{"formula": "wurtzite AlN", "sg": "P63mc", "case": "aluminum self-interstitial, most stable configuration of each charge state", "xc": "DFT-HSE06", "remark": "not checked against measurements", "hydrostatic strain-induced shift in formation energy for charge state q = +3 at ΔV/V = -1.5%, with EF at the valence band maximum [meV]": 186, "hydrostatic strain-induced shift in formation energy for charge state q = +3 at ΔV/V = +1.5%, with EF at the valence band maximum [meV]": -183, "formation enthalpy change of the defect in charge state +3 with -2% equibiaxial strain in the (001) plane, Fermi energy at the valence-band edge [meV]": -78, "formation enthalpy change of the defect in charge state +3 with +2% equibiaxial strain in the (001) plane, Fermi energy at the valence-band edge [meV]": 102, "ΔE_form (-1% strain, uniaxial stress ∥ [100], q = +3, EF at VBM, most stable orientation) [meV]": -44, "ΔE_form (+1% strain, uniaxial stress ∥ [100], q = +3, EF at VBM, most stable orientation) [meV]": 17}
{"formula": "3C-GaP", "case": "titanium substituting for gallium, most stable configuration of each charge state", "xc": "DFT-HSE06", "remark": "not checked against measurements", "hydrostatic strain-induced shift in formation energy for charge state q = -1 at ΔV/V = -1.5%, with EF at the valence band maximum [meV]": 59, "hydrostatic strain-induced shift in formation energy for charge state q = -1 at ΔV/V = +1.5%, with EF at the valence band maximum [meV]": -58, "strain-induced change in formation energy of the defect in charge state -1 with the Fermi level at the valence band maximum, most favourable orientation, (001) biaxial strain of -2% [meV]": -8, "strain-induced change in formation energy of the defect in charge state -1 with the Fermi level at the valence band maximum, most favourable orientation, (001) biaxial strain of +2% [meV]": -239, "ΔE_form (-1% strain, uniaxial stress ∥ [110], q = -1, EF at VBM, most stable orientation) [meV]": -41, "ΔE_form (+1% strain, uniaxial stress ∥ [110], q = -1, EF at VBM, most stable orientation) [meV]": -58}
{"formula": "4H-CSi", "sg": "P63mc", "case": "boron–nitrogen defect pair (B_{C}–N_{C}), most stable configuration of each charge state", "xc": "DFT-HSE06", "remark": "not checked against measurements", "hydrostatic strain-induced shift in formation energy for charge state q = +1 at ΔV/V = -1.5%, with EF at the valence band maximum [meV]": 42, "hydrostatic strain-induced shift in formation energy for charge state q = +1 at ΔV/V = +1.5%, with EF at the valence band maximum [meV]": -42, "formation enthalpy change of the defect in charge state +1 with -2% equibiaxial strain in the (001) plane, Fermi energy at the valence-band edge [meV]": 94, "formation enthalpy change of the defect in charge state +1 with +2% equibiaxial strain in the (001) plane, Fermi energy at the valence-band edge [meV]": 40, "ΔE_form (-1% strain, uniaxial stress ∥ [100], q = +1, EF at VBM, most stable orientation) [meV]": 9, "ΔE_form (+1% strain, uniaxial stress ∥ [100], q = +1, EF at VBM, most stable orientation) [meV]": -16}
{"formula": "beta-N4Si3", "case": "carbon–phosphorus defect pair (C_{N}–P_{Si}), most stable configuration of each charge state", "xc": "DFT-HSE06", "remark": "the pair may not be bound; not checked against measurements", "hydrostatic strain-induced shift in formation energy for charge state q = -2 at ΔV/V = -1.5%, with EF at the valence band maximum [meV]": 132, "hydrostatic strain-induced shift in formation energy for charge state q = -2 at ΔV/V = +1.5%, with EF at the valence band maximum [meV]": -144, "formation enthalpy change of the defect in charge state -2 with -2% equibiaxial strain in the (001) plane, Fermi energy at the valence-band edge [meV]": 352, "formation enthalpy change of the defect in charge state -2 with +2% equibiaxial strain in the (001) plane, Fermi energy at the valence-band edge [meV]": -480, "ΔE_form (-1% strain, uniaxial stress ∥ [100], q = -2, EF at VBM, most stable orientation) [meV]": -37, "ΔE_form (+1% strain, uniaxial stress ∥ [100], q = -2, EF at VBM, most stable orientation) [meV]": -114}
{"formula": "α-quartz O2Si", "case": "copper substituting for silicon, most stable configuration of each charge state", "xc": "DFT-HSE06", "remark": "the supercell may bias an open shell's anisotropy; not checked against measurements", "change in defect formation energy at -1.5% volumetric strain under hydrostatic deformation, charge state 0 [meV]": 2, "change in defect formation energy at +1.5% volumetric strain under hydrostatic deformation, charge state 0 [meV]": 1, "ΔE_form (-2% biaxial strain, (001) plane, q = 0) [meV]": 3, "ΔE_form (+2% biaxial strain, (001) plane, q = 0) [meV]": -11, "change in defect formation energy at -1% strain under uniaxial stress along [100] for charge state 0, most favorable orientation [meV]": -4, "change in defect formation energy at +1% strain under uniaxial stress along [100] for charge state 0, most favorable orientation [meV]": -6}
{"formula": "c-Si", "case": "substitutional yttrium, most stable configuration of each charge state", "xc": "DFT-HSE06", "remark": "a doubtful electronic state", "hydrostatic strain-induced shift in formation energy for charge state q = +1 at ΔV/V = -1.5%, with EF at the valence band maximum [meV]": 94, "hydrostatic strain-induced shift in formation energy for charge state q = +1 at ΔV/V = +1.5%, with EF at the valence band maximum [meV]": -108, "strain-induced change in formation energy of the defect in charge state +1 with the Fermi level at the valence band maximum, most favourable orientation, (001) biaxial strain of -2% [meV]": 135, "strain-induced change in formation energy of the defect in charge state +1 with the Fermi level at the valence band maximum, most favourable orientation, (001) biaxial strain of +2% [meV]": -187, "ΔE_form (-1% strain, uniaxial stress ∥ [110], q = +1, EF at VBM, most stable orientation) [meV]": 90, "ΔE_form (+1% strain, uniaxial stress ∥ [110], q = +1, EF at VBM, most stable orientation) [meV]": -69}
{"formula": "HfO2", "sg": "Pca21", "case": "oxygen-site vacancy, most stable configuration of each charge state", "xc": "DFT-HSE06", "remark": "not checked against measurements", "change in defect formation energy at -1.5% volumetric strain under hydrostatic deformation, charge state 0 [meV]": -46, "change in defect formation energy at +1.5% volumetric strain under hydrostatic deformation, charge state 0 [meV]": 38, "ΔE_form (-2% biaxial strain, (001) plane, q = 0) [meV]": -55, "ΔE_form (+2% biaxial strain, (001) plane, q = 0) [meV]": 3, "ΔE^f (q = 0, σ ∥ [100], ε = -1%) [meV]": -10, "ΔE^f (q = 0, σ ∥ [100], ε = +1%) [meV]": 4}
{"formula": "C", "sg": "Fd-3m", "case": "B on C's site next to Si on C's site, in its lowest form at each charge", "xc": "DFT-HSE06", "remark": "the pair may not be bound", "hydrostatic strain-induced shift in formation energy for charge state q = -1 at ΔV/V = -1.5%, with EF at the valence band maximum [meV]": 473, "hydrostatic strain-induced shift in formation energy for charge state q = -1 at ΔV/V = +1.5%, with EF at the valence band maximum [meV]": -465, "strain-induced change in formation energy of the defect in charge state -1 with the Fermi level at the valence band maximum, most favourable orientation, (001) biaxial strain of -2% [meV]": 969, "strain-induced change in formation energy of the defect in charge state -1 with the Fermi level at the valence band maximum, most favourable orientation, (001) biaxial strain of +2% [meV]": -1339, "ΔE_form (-1% strain, uniaxial stress ∥ [110], q = -1, EF at VBM, most stable orientation) [meV]": 218, "ΔE_form (+1% strain, uniaxial stress ∥ [110], q = -1, EF at VBM, most stable orientation) [meV]": -336}
{"formula": "anatase O2Ti", "case": "tin substituting for titanium, most stable configuration of each charge state", "xc": "DFT-HSE06", "remark": "the supercell may bias an open shell's anisotropy; not checked against measurements", "hydrostatic strain-induced shift in formation energy for charge state q = +1 at ΔV/V = -1.5%, with EF at the valence band maximum [meV]": 163, "formation enthalpy change of the defect in charge state +1 with -2% equibiaxial strain in the (001) plane, Fermi energy at the valence-band edge [meV]": 143, "ΔE_form (-1% strain, uniaxial stress ∥ [100], q = +1, EF at VBM, most stable orientation) [meV]": -5}
{"formula": "beta-Ga2O3", "sg": "C2/m", "case": "Rh on Ga's site, in its lowest form at each charge", "xc": "DFT-HSE06", "remark": "the supercell may bias an open shell's anisotropy; not checked against measurements", "hydrostatic strain-induced shift in formation energy for charge state q = +1 at ΔV/V = -1.5%, with EF at the valence band maximum [meV]": 20, "hydrostatic strain-induced shift in formation energy for charge state q = +1 at ΔV/V = +1.5%, with EF at the valence band maximum [meV]": -19, "formation enthalpy change of the defect in charge state +1 with -2% equibiaxial strain in the (001) plane, Fermi energy at the valence-band edge [meV]": 28, "formation enthalpy change of the defect in charge state +1 with +2% equibiaxial strain in the (001) plane, Fermi energy at the valence-band edge [meV]": 56, "ΔE^f (q = +1, EF = Ev, σ ∥ [100], ε = -1%) [meV]": -10, "ΔE^f (q = +1, EF = Ev, σ ∥ [100], ε = +1%) [meV]": 12}
{"formula": "HfZrO4", "sg": "Pc", "case": "Al on Hf's site next to N on O's site, an ordered alloy, in its lowest form at each charge", "xc": "DFT-HSE06", "remark": "the supercell may bias an open shell's anisotropy; not checked against measurements", "hydrostatic strain-induced shift in formation energy for charge state q = +1 at ΔV/V = -1.5%, with EF at the valence band maximum [meV]": 27, "hydrostatic strain-induced shift in formation energy for charge state q = +1 at ΔV/V = +1.5%, with EF at the valence band maximum [meV]": -45, "formation enthalpy change of the defect in charge state +1 with -2% equibiaxial strain in the (001) plane, Fermi energy at the valence-band edge [meV]": -20, "formation enthalpy change of the defect in charge state +1 with +2% equibiaxial strain in the (001) plane, Fermi energy at the valence-band edge [meV]": -94, "ΔE^f (q = +1, EF = Ev, σ ∥ [100], ε = -1%) [meV]": -2, "ΔE^f (q = +1, EF = Ev, σ ∥ [100], ε = +1%) [meV]": -10}
{"formula": "alpha-Al2O3", "sg": "R-3c", "case": "beryllium substituting for aluminum, most stable configuration of each charge state", "xc": "DFT-HSE06", "remark": "the supercell may bias an open shell's anisotropy; not checked against measurements", "hydrostatic strain-induced shift in formation energy for charge state q = +1 at ΔV/V = -1.5%, with EF at the valence band maximum [meV]": 36, "hydrostatic strain-induced shift in formation energy for charge state q = +1 at ΔV/V = +1.5%, with EF at the valence band maximum [meV]": -43, "formation enthalpy change of the defect in charge state +1 with -2% equibiaxial strain in the (001) plane, Fermi energy at the valence-band edge [meV]": -44, "formation enthalpy change of the defect in charge state +1 with +2% equibiaxial strain in the (001) plane, Fermi energy at the valence-band edge [meV]": 180, "ΔE_form (-1% strain, uniaxial stress ∥ [100], q = +1, EF at VBM, most stable orientation) [meV]": -8, "ΔE_form (+1% strain, uniaxial stress ∥ [100], q = +1, EF at VBM, most stable orientation) [meV]": 28}
{"formula": "diamond-cubic Ge", "sg": "Fd-3m", "case": "interstitial F next to interstitial F, in its lowest form at each charge", "xc": "DFT-HSE06", "change in defect formation energy at -1.5% volumetric strain under hydrostatic deformation, charge state 0 [meV]": 121, "change in defect formation energy at +1.5% volumetric strain under hydrostatic deformation, charge state 0 [meV]": -116, "change in defect formation energy at -2% biaxial strain in the (001) plane, most favorable orientation, charge state 0 [meV]": 113, "change in defect formation energy at +2% biaxial strain in the (001) plane, most favorable orientation, charge state 0 [meV]": -384, "change in defect formation energy at -1% strain under uniaxial stress along [110] for charge state 0, most favorable orientation [meV]": 8, "change in defect formation energy at +1% strain under uniaxial stress along [110] for charge state 0, most favorable orientation [meV]": -178}
{"formula": "wurtzite OZn", "case": "manganese substituting for zinc, most stable configuration of each charge state", "xc": "DFT-HSE06", "remark": "not checked against measurements", "hydrostatic strain-induced shift in formation energy for charge state q = +1 at ΔV/V = -1.5%, with EF at the valence band maximum [meV]": 28, "hydrostatic strain-induced shift in formation energy for charge state q = +1 at ΔV/V = +1.5%, with EF at the valence band maximum [meV]": -29, "formation enthalpy change of the defect in charge state +1 with -2% equibiaxial strain in the (001) plane, Fermi energy at the valence-band edge [meV]": 64, "formation enthalpy change of the defect in charge state +1 with +2% equibiaxial strain in the (001) plane, Fermi energy at the valence-band edge [meV]": -158, "ΔE_form (-1% strain, uniaxial stress ∥ [100], q = +1, EF at VBM, most stable orientation) [meV]": 17, "ΔE_form (+1% strain, uniaxial stress ∥ [100], q = +1, EF at VBM, most stable orientation) [meV]": -24}
{"formula": "zinc-blende AsGa", "sg": "F-43m", "case": "phosphorus substituting for gallium, most stable configuration of each charge state", "xc": "DFT-HSE06", "hydrostatic strain-induced shift in formation energy for charge state q = +2 at ΔV/V = -1.5%, with EF at the valence band maximum [meV]": 3, "hydrostatic strain-induced shift in formation energy for charge state q = +2 at ΔV/V = +1.5%, with EF at the valence band maximum [meV]": -3, "strain-induced change in formation energy of the defect in charge state +2 with the Fermi level at the valence band maximum, most favourable orientation, (001) biaxial strain of -2% [meV]": 161, "strain-induced change in formation energy of the defect in charge state +2 with the Fermi level at the valence band maximum, most favourable orientation, (001) biaxial strain of +2% [meV]": 266, "ΔE_form (-1% strain, uniaxial stress ∥ [110], q = +2, EF at VBM, most stable orientation) [meV]": 119, "ΔE_form (+1% strain, uniaxial stress ∥ [110], q = +2, EF at VBM, most stable orientation) [meV]": 66}
{"formula": "α-GaN", "case": "lead substituting for gallium, most stable configuration of each charge state", "xc": "DFT-HSE06", "remark": "not checked against measurements", "change in defect formation energy at -1.5% volumetric strain under hydrostatic deformation, charge state 0 [meV]": 249, "change in defect formation energy at +1.5% volumetric strain under hydrostatic deformation, charge state 0 [meV]": -243, "ΔE_form (-2% biaxial strain, (001) plane, q = 0) [meV]": 463, "ΔE_form (+2% biaxial strain, (001) plane, q = 0) [meV]": -483, "ΔE^f (q = 0, σ ∥ [100], ε = -1%) [meV]": 78, "ΔE^f (q = 0, σ ∥ [100], ε = +1%) [meV]": -83}